DFT results

1. amorphous InGaZnO₄, Ga atom (bonded to 5 O; 3.35 Å from the defect) at an O vacancy holding one H (charge +1; as H on metal; the missing O was bonded to 1 In, 1 Ga and 1 Zn; nearest metals Zn at 2.0 Å, Ga at 2.0 Å, In at 2.5 Å, Ga at 2.7 Å and Ga at 3.1 Å): r2SCAN (remark: not checked against measurements; a learned potential made the glass; without the cell's charged background, about 0.2 eV higher per unit of positive charge; with the core hole its sign may differ) initial-state Ga 1s binding-energy shift (relative to its element's mean in the defect-free film) -0.02 eV, initial-state Ga 1s binding-energy shift (relative to the same atom without the defect) 0.07 eV
2. clean Si(001)-2×1, reaction SiCl2(g) → SiCl2* (addition to dangling bonds; the Si atom bridges the two sites) at the two atoms of one dimer (bare Si and bare Si), 2.36 nm² cell: RPBE//r2SCAN+rVV10 (remark: not checked against measurements) reaction energy (from the separated reactants to the product) -1.71 eV
3. ordered In₀.₇₅Al₀.₂₅As [P4̄3m, #215], Ru replacing Al (RuAl), alloy with ordered site occupancies: r2SCAN+rVV10 distance from the Ru atom to its nearest neighbour, As (charge +1) 2.37 Å, displacement of the Ru atom from the lattice site (charge +1) 0.01 Å, distance from the Ru atom to its nearest neighbour, As (charge 0) 2.38 Å, displacement of the Ru atom from the lattice site (charge 0) 0.10 Å
4. Si at the coincidence interface of Cu(111) with two sheets of graphene, one solute atom per 0.66 nm², matched at 12:13 surface cells, rotated by 16.1°, graphene strained by -1.5% and -1.5%: rev-vdW-DF2 (remark: the same calculation in r2SCAN missed its lab check; an idealized interface, with no sites tried inside the graphene) Rice-Wang change in the work of separation per solute atom (negative if embrittling) (solute on the Cu fracture surface) -0.02 eV